Computed values

Compound; Symmetry; System; Theory; Remark; Result
zinc-blende BN; -; H at the N position; DD-RSH-CAM; -; "highest stable charge 2 e; lowest stable charge -2 e"
B4 ZnO; -; Hf at the Zn position; r²SCAN with HSE06 band edges; a further charge may be stable; "highest stable charge 2 e; lowest stable charge 0.00 e"
zinc-blende AlAs; F-43m; Be on Al's site; DD-RSH-CAM; this method missed its lab check; "highest stable charge 0.00 e; lowest stable charge -1 e"
Zn₂SnO₄; P4₁22; Br at the O position, occupying Wyckoff position 8d, a site with 3 Zn and 1 Sn contacts averaging 2.04 Å; DFT-HSE06; "a further charge may be stable; this method missed its lab check"; "highest stable charge 1 e; lowest stable charge 0.00 e"
tetragonal rutile SnO₂; -; Pd at the Sn position; DD-RSH-CAM; "the carriers may be the host's own; a charge may not be stable"; highest stable charge 2 e
wurtzite AlN; P6₃mc; Ir at the Al position; r²SCAN with HSE06 band edges; -; highest stable charge 2 e
α-Ga₂O₃; -; H at the O position; r²SCAN with HSE06 band edges; this method missed its lab check; "highest stable charge 1 e; lowest stable charge 0.00 e"
cubic Y₂O₃; -; Ge at the Y position, at the 8a Wyckoff position with 6 O nearest neighbours, average distance 2.28 Å; r²SCAN with HSE06 band edges; this method missed its lab check; "highest stable charge 1 e; lowest stable charge -1 e"
alpha-Al2O3; R-3c; interstitial Ti; r²SCAN with HSE06 band edges; "a lower state may be missing; the guest may have taken a host atom's site; a further charge may be stable"; highest stable charge 4 e
C; Fd-3m; Ba on C's site; r²SCAN with HSE06 band edges; -; "highest stable charge 2 e; lowest stable charge -2 e"
ordered Hf₀.₅Zr₀.₅O₂; P2₁; As at the Hf position, ordered alloy; DD-RSH-CAM; this method missed its lab check; "highest stable charge 1 e; lowest stable charge -1 e"
monoclinic ZrO₂; P2₁/c; Ar interstitial defect; r²SCAN with HSE06 band edges; "the carriers may be the host's own; a lower state may be missing"; "highest stable charge 2 e; lowest stable charge -1 e"